{"formula": "BaPt2Sb2", "sg": "C2/m", "case": "(11-1) surface, ending in half a plane of Ba over Pt", "xc": "r2SCAN meta-GGA", "surface energy per unit area [J/m2]": 0.73}
{"formula": "BiSe3Si(0001)", "sg": "R-3", "case": "3 Se termination above Si", "xc": "r2SCAN+rVV10", "surface energy per unit area [J/m2]": 0.13}
{"formula": "AgLaO8Se2(001)", "sg": "P-1", "case": "O termination above O and O", "xc": "r2SCAN meta-GGA", "surface energy per unit area [J/m2]": 0.32}
{"formula": "Ir2O6Sr(0001)", "sg": "P-31m", "case": "half a plane of Sr termination above 3 O", "xc": "r2SCAN meta-GGA", "surface energy per unit area [J/m2]": 0.89}
{"formula": "HfN2Ti(110)", "sg": "P4/mmm", "case": "HfN2Ti termination above HfN2Ti", "xc": "r2SCAN meta-GGA", "surface energy per unit area [J/m2]": 1.56}
{"formula": "α-quartz germanium(IV) oxide(01-11)", "case": "O termination above GeO", "xc": "r2SCAN meta-GGA", "surface energy per unit area [J/m2]": 1.51}
{"formula": "Gd2O11Ti4(001)", "sg": "C2/c", "case": "2 O termination above GdTiO", "xc": "r2SCAN meta-GGA", "surface energy per unit area [J/m2]": 1.11}
{"formula": "N9ScTi9(-121)", "sg": "P-1", "case": "N9ScTi9 termination above N9ScTi9", "xc": "r2SCAN meta-GGA", "surface energy per unit area [J/m2]": 1.56}
{"formula": "C4H7InO5", "sg": "Cmcm", "case": "(110) surface, ending in H over 2 H, C, CH, HO2 and C", "xc": "r2SCAN+rVV10", "surface energy per unit area [J/m2]": 0.13}
{"formula": "M'-yttrium orthotantalate(10-1)", "case": "O termination above O and YTa", "xc": "r2SCAN meta-GGA", "surface energy per unit area [J/m2]": 1.35}
{"formula": "AuCuSn(001)", "sg": "I4/mmm", "case": "Sn termination above Au", "xc": "r2SCAN meta-GGA", "surface energy per unit area [J/m2]": 0.76}
{"formula": "orthorhombic perovskite gadolinium orthogallate(110)", "case": "O termination above half a plane of O and Gd", "xc": "r2SCAN meta-GGA", "surface energy per unit area [J/m2]": 1.58}
{"formula": "O7STe2(110)", "sg": "Pmn2_1", "case": "O termination above 2 O", "xc": "r2SCAN+rVV10", "surface energy per unit area [J/m2]": 0.59}
{"formula": "Fe3Ge(111)", "sg": "Fm-3m", "case": "half a plane of Ge termination above Fe", "xc": "r2SCAN meta-GGA", "surface energy per unit area [J/m2]": 1.85}
{"formula": "Bi2O2Se3Sr2(20-1)", "sg": "C2/m", "case": "Se termination above Bi", "xc": "r2SCAN meta-GGA", "surface energy per unit area [J/m2]": 0.28}
{"formula": "EuSn(110)", "sg": "Cmcm", "case": "Eu termination above Sn", "xc": "r2SCAN meta-GGA", "surface energy per unit area [J/m2]": 0.88}
{"formula": "H4Na2O7Te2(101)", "sg": "P-1", "case": "TeO termination above O", "xc": "r2SCAN meta-GGA", "surface energy per unit area [J/m2]": 0.29}
{"formula": "As2Se3", "sg": "C2/m", "case": "(100) surface, ending in Se over As", "xc": "r2SCAN+rVV10", "surface energy per unit area [J/m2]": 0.20}
{"formula": "hexagonal samarium(III) hydride(10-10)", "sg": "P-3c1", "case": "H termination above SmH2", "xc": "r2SCAN meta-GGA", "surface energy per unit area [J/m2]": 1.09}
{"formula": "Pd5Ti3(100)", "sg": "P4/mmm", "case": "half a plane of Ti2Pd2 termination above TiPd3", "xc": "r2SCAN meta-GGA", "surface energy per unit area [J/m2]": 2.24}
{"formula": "La6P4Sn(100)", "sg": "Cmcm", "case": "La6P4Sn termination above La6P4Sn", "xc": "r2SCAN+rVV10", "surface energy per unit area [J/m2]": 1.30}
{"formula": "Ba4O8SbY(101)", "sg": "Cmmm", "case": "O termination above Ba4YSbO6", "xc": "r2SCAN meta-GGA", "surface energy per unit area [J/m2]": 0.93}
{"formula": "GdSn4Ti6(01-12)", "sg": "R-3m", "case": "Sn termination above 2 Ti", "xc": "r2SCAN meta-GGA", "surface energy per unit area [J/m2]": 1.36}
{"formula": "Bi3GaS6", "sg": "Cmc21", "case": "(010) surface, ending in 2 S over S", "xc": "r2SCAN+rVV10", "surface energy per unit area [J/m2]": 0.61}
{"formula": "germanium(II) telluride (GeTe)", "sg": "R-3m", "case": "(0001) face, Te termination above Ge", "xc": "r2SCAN+rVV10", "surface energy per unit area [J/m2]": 0.15}
{"formula": "Ge2HoNi(010)", "sg": "Cmcm", "case": "Ge termination above Ho", "xc": "r2SCAN meta-GGA", "surface energy per unit area [J/m2]": 1.54}
{"formula": "GaHf2(101)", "sg": "I4/mcm", "case": "Hf termination above Ga", "xc": "r2SCAN meta-GGA", "surface energy per unit area [J/m2]": 1.99}
{"formula": "Ga2O4V(011)", "sg": "Imma", "case": "half a plane of Ga termination above Ga and O", "xc": "r2SCAN meta-GGA", "surface energy per unit area [J/m2]": 0.82}
{"formula": "Ba3S5Zr(112)", "sg": "I4/mcm", "case": "half a plane of Ba4S2 termination above 2 S", "xc": "r2SCAN+rVV10", "surface energy per unit area [J/m2]": 0.66}
{"formula": "nickel hexathiohypodiphosphate (NiPS3)", "sg": "C2/m", "case": "(11-2) face, S termination above S, Ni, P and S", "xc": "r2SCAN+rVV10", "surface energy per unit area [J/m2]": 0.49}
{"formula": "CN6Si4Y2(010)", "sg": "P2_1/c", "case": "Si termination above 2 N", "xc": "r2SCAN meta-GGA", "surface energy per unit area [J/m2]": 1.80}
{"formula": "Bi2O6Sr(10-10)", "sg": "P6_3/mcm", "case": "half a plane of SrO2 termination above Bi", "xc": "r2SCAN meta-GGA", "surface energy per unit area [J/m2]": 1.02}